Calculated properties

compound; symmetry; theory; volume by the RPA [Å³ per atom]
zirconium pyroarsenate; P2₁; the RPA on the volume (on r2SCAN's orbitals); 14.37